* 4H-silicon carbide, complex formed by a Mg-for-Si substitution and a B-for-Si substitution, 4H polytype, charge +1, spin 1, on the quasi-cubic site of Si and the quasi-cubic site of Si, about C1 symmetry, nucleus: C with 3 Si at 1.85 to 1.87 Å and 1 Mg at 2.15 Å, with the most spin: DD-PBE0 on HSE06 geometries A_iso(¹³C) 17.5 MHz, dipolar part of the ¹³C hyperfine interaction, (A∥ − A_iso)/2 21.2 MHz, N↑ − N↓ in the atom's Voronoi cell 0.450 electrons
* O diffusion along the coincidence interface of Rh(111) with Si-terminated 3C-SiC(111), matched at 4:3 surface cells, rotated by 30°, SiC strained by 0.7% and 0.7%: PBEsol (remark: the same calculation in r2SCAN missed its lab check; an idealized interface) Em(O_i) along [1̄01] 1.46 eV, Em(O_i) along [12̄1] 1.46 eV
* α-cristobalite SiO₂(101) surface carrying 4.9 Si-H per nm², Al atom (bonded to 3 Cl, and to O of the surface) of intact adsorbed AlCl3, adsorbed at a surface density of 0.61 × 10¹⁴ per cm²: PBEsol ΔSCF on r2SCAN+rVV10 geometries (remark: its lab check passed, but had no case like this; its calibration, in a metal, may not carry over) BE(Al 2p3/2) relative to E_vac of the surface prior to adsorption (single-line experimental calibration) 80.40 eV
* a free-standing (001) film of 6 cation layers cut from antipolar orthorhombic (Pbca) HfO2, indexed on a 10.0 × 5.2 × 5.0 Å cell, at +1.5% biaxial strain, bare: LDA on r2SCAN+rVV10 geometries (remark: not checked against measurements; it may have no barrier to the lower form; only metastable) surface energy γ (mean of both faces, relative to the equally strained crystal) 2.1 J m⁻², total energy referenced to the zero-strain bulk monoclinic phase (space group P21/c) 645.3 meV per cation, absolute difference in E_vac between the top and bottom surfaces 0.00 eV
* a-In-Ga-O (cation ratio In:Ga = 1:5), O atom (bonded to 2 In and 1 Ga; 2.80 Å from the defect) at an O vacancy (charge +2; the missing O was bonded to 2 In and 2 Ga; nearest metals Ga at 1.7 Å, Ga at 2.2 Å, In at 2.5 Å, In at 2.9 Å and Ga at 3.1 Å): r2SCAN (remark: not checked against measurements; a learned potential made the glass; includes a lasting rearrangement of the glass; without the cell's charged background, about 0.2 eV higher per unit of positive charge; with the core hole its sign may differ) initial-state contribution to the O 1s binding energy shift from the average over O atoms in the defect-free film -0.52 eV, initial-state O 1s core-level binding energy shift relative to the same atom in the defect-free structure 0.13 eV
* β-Ga2O3 (C2/m), Be on Ga's site next to Zr on Ga's site, in its lowest form at each charge: r2SCAN (remark: its two charges lie on unlike sites or axes; one charge would lose its carrier to a band; not checked against measurements) (+1/0) charge transition level above the VBM -0.14 eV, pressure coefficient of the (+1/0) transition level relative to the valence band maximum -13 meV/GPa, pressure derivative of the (+1/0) level depth below the conduction-band minimum 58 meV/GPa
* monoclinic ZrO2 (P21/c), Hf on Zr's site next to Nb on Zr's site, charge -1, spin 1, about C1 symmetry, nucleus: Zr with 7 O at 2.07 to 2.26 Å, 3.43 Å from the atom with the most spin: r2SCAN on HSE06 geometries (remark: not checked against measurements) ⁹¹Zr quadrupole coupling constant CQ -20.8 MHz
* polar orthorhombic ZrO₂ (space group Pca2_1) with 3.12% of the cations replaced by Si and 3.12% by Ce, no applied stress, Zr₃₀SiCeO₆₄ quasirandom supercell (one configuration), homogeneous reversal via polar-spacer layer interchange: r2SCAN (remark: not checked against measurements) polarization reversal barrier 10.3 meV per formula unit, ΔE between final and initial polarization states, E_final − E_initial, with dopants kept on their original sites -0.1 meV per formula unit, Ps along c (ΔP/2) 43.6 μC cm⁻²
* low-density a-InGaZnO₄ model with ρ = 5.53 g·cm⁻³, O atom (neighbours Ga at 1.88 Å (which has 4 O), Ga at 1.98 Å (4 O), In at 2.04 Å (5 O)), sample 6, generated by quenching, no defect introduced, smeared by 1 eV, energy axis anchored to the peak position measured for ZnO: r2SCAN with half a core hole (remark: not checked against measurements; a learned potential made the glass) σ_peak (O K-edge absorption, 1st of 3 peaks) 1.06 Mb, O K-edge XAS intensity at the top of peak 2 of 3 (as a cross section) 1.02 Mb, O K-edge absorption cross section at the 3rd of 3 peaks 0.50 Mb
* bare NiSi(010), in the setting Pnma, whose b is the shortest axis, Ti atom (bonded to 4 O, and to Si of the surface) of intact adsorbed Ti(OiPr)4, coverage 0.44 per nm²: r2SCAN+rVV10 (remark: the thin slab distorts; the surface is metastable, as it has a lower form; partly dissociated, with a bond stretched by over 18%) min. Ti-O bond distance 1.76 Å, d_max(Ti–O) 2.19 Å, d(Ti–Si_surf) 2.63 Å, height relative to the topmost heavy atom of the surface before adsorption 1.9 Å
* a-In-Zn-O (cation ratio In:Zn = 5:1), O vacancy holding one H (charge +1): r2SCAN (remark: not checked against measurements; a learned potential made the glass; without the cell's charged background, about 0.2 eV higher per unit of positive charge; with the core hole its sign may differ; some sites include a lasting rearrangement of the glass) initial-state O 1s BE shift (avg. over O within 4 Å of the defect vs. same atoms without it, avg. of 21 sites) 0.10 eV, initial-state O 1s binding energy shift (averaged over O atoms within 4 Å of the defect, relative to the same atoms in the defect-free structure, minimum of 21 sites) -0.12 eV, highest of 21 per-site averages of the initial-state O 1s XPS binding energy shift for oxygen within 4 Å of the defect, with respect to the same atoms in its absence 0.20 eV
* zincblende gallium(III) phosphide, Hf-for-Ga substitution, charge +1, atom: P with 4 Ga at 2.36 Å, 4.5 Å from the defect: r2SCAN ΔSCF (remark: such values missed their lab check, which had only other elements; one k-point can split like atoms by about 0.3 eV) P 2p XPS chemical shift relative to the defect-free host 0.28 eV, initial-state contribution to the P 2p core-level shift relative to the perfect crystal 0.28 eV, screening contribution to the P 2p binding-energy shift with respect to the pristine crystal 0.00 eV
* [Rh(NH₃)₄(H₂O)₂]³⁺ + NH₃ ⇌ [Rh(NH₃)₅(H₂O)]³⁺ + H₂O in water: ωB97M-V/SMD//B3LYP-D4 with no outer waters (remark: this method missed its lab check; the method's mean absolute error on like measurements is 9.3 log units) base-10 logarithm of the binding constant K at 25 °C 10.2, standard Gibbs free energy change for the reaction at 25 °C -58.2 kJ mol⁻¹
* otherwise clean GaAs(110), reaction AsH3(g) + CH3* → AsH2* + CH4(g) (exchange with a surface group; the molecule's H atom bonds to the surface group's C atom, and the rest of the molecule stays on the surface) at a surface Ga atom, a neighbouring As bears H, 1.35 nm² cell: transition-state theory on rev-vdW-DF2//r2SCAN+rVV10 (remark: not checked against measurements) log₁₀ of the rate of crossing the barrier from the gas, per free site, in s⁻¹, at p = 1 Torr and T = 400 °C -2.1, log₁₀ of the rate of crossing the barrier from the gas, per free site, in s⁻¹, at p = 1 Torr and T = 550 °C -1.4, log₁₀ of the rate of crossing the barrier from the gas, per free site, in s⁻¹, at p = 1 Torr and T = 700 °C -0.8, log₁₀ of the first-order rate constant for reaction from the adsorbed state, in s⁻¹, at 400 °C 4.5, log₁₀ of the first-order rate constant for reaction from the adsorbed state, in s⁻¹, at 550 °C 5.8, log₁₀ of the first-order rate constant for reaction from the adsorbed state, in s⁻¹, at 700 °C 6.7
* Sb monomer at an A step (square microfacet) on Rh(111): PBEsol (remark: not checked against measurements) adatom adsorption energy at the lower step edge, referenced to the isolated atom (negative if bound) -6.040 eV
* gaseous Zn(SH), name: (sulfanyl)zinc: binary-encounter-Bethe (BEB) theory on G0W0 levels//ωB97X-D3(BJ) (remark: not checked against measurements) total ionisation cross section σ_ion for 70 eV electrons 7.93 Å², total ionisation cross section σ_ion for 100 eV electrons 7.55 Å², total ionisation cross section σ_ion for 200 eV electrons 6.05 Å², total ionisation cross section σ_ion for 500 eV electrons 3.78 Å², total ionisation cross section σ_ion for 1000 eV electrons 2.40 Å²
* tantalum disilicide (TaSi₂) (P6₂22), Be diffusing interstitially: PBEsol on r2SCAN geometries (remark: not checked against measurements) migration energy along [100] 1.75 eV, Em (3D) 2.22 eV, formation energy of the highest transition state for Be migration, referenced to bulk Be 3.53 eV
* initially bare Si₀.₅Ge₀.₅(100)-p(2×2) with buckled dimers after adsorption of 6.5 O per nm², removal of one surface atom as Ge(g), in-plane supercell area: 1.23 nm2: r2SCAN+rVV10 (remark: not checked against measurements; a rebuilt layer, which a real surface needn't reach; an upper bound; one random arrangement of the alloy) minimum removal energy over the sites sampled, any ligands coming from the surface 5.65 eV
* B4 zinc(II) oxide, complex formed by a vacant Zn site and a vacant O site, net magnetization 1 μB (q = +1), 0 μB (q = 0): DD-r2SCAN + one-dimensional multiphonon theory with HSE06 coupling (remark: the carrier changes its orbital on the way; from an extrapolated curve; near or past the s-wave limit, so it only shows fast capture; such values missed their lab check badly, and real capture can be far faster) hole capture cross-section σp at room temperature via direct multiphonon emission, defect charge q = 0 before capture 6.3e-14 cm²
* amorphous In-Ga-Zn oxide (In:Ga:Zn = 2:1:2), Zn atom (bonded to 4 O; 2.39 Å from the defect) at interstitial H (charge +1; as a hydroxyl; nearest metals Zn at 2.4 Å, Zn at 2.4 Å, In at 2.5 Å, In at 2.6 Å and Ga at 2.7 Å): r2SCAN (remark: not checked against measurements; a learned potential made the glass; without the cell's charged background, about 0.2 eV higher per unit of positive charge; with the core hole its sign may differ) initial-state contribution to the Zn 1s binding energy shift from the average over Zn atoms in the defect-free film 0.32 eV, initial-state Zn 1s core-level binding energy shift relative to the same atom in the defect-free structure 0.34 eV
* protolytic elimination of H₂ from SiH₂I₂ + CH₃SH to form SiHI₂SCH₃ in the gas phase: ωB97X-D3(BJ) interatomic distance for the second product's new H-H bond 0.76 Å, Mayer bond order (MBO) of the H–H bond formed in the second product 1.00
* zircon-type ZrSiO₄, complex formed by an Y-for-Zr substitution and a N-for-O substitution, charge 0, spin 1, about Cs symmetry, nucleus: O with 1 Si at 1.63 Å and 2 Zr at 2.15 to 2.30 Å, 2.6 Å from the atom with the most spin, mean of 2 alike: HSE06 l = 1 component of the spin population in the atom's PAW sphere 0.054 electrons
* protolytic elimination of H₂ from GeH₄ + CH₃SH to form GeH₃SCH₃ in the gas phase: ωB97M-V//ωB97X-D3(BJ) (remark: this method missed its lab check on activation energies) ΔH‡ (298 K, singlet path, vs. separated reactants) 217.1 kJ mol⁻¹
* polar orthorhombic (Pca21) HfO₂ with Ti on 12.5% of the cation sites, (111) film, +2% biaxial strain, one Hf₂₈Ti₄O₆₄ SQS: r2SCAN (remark: not checked against measurements) calculated E_gap (counting any defect levels) 3.5 eV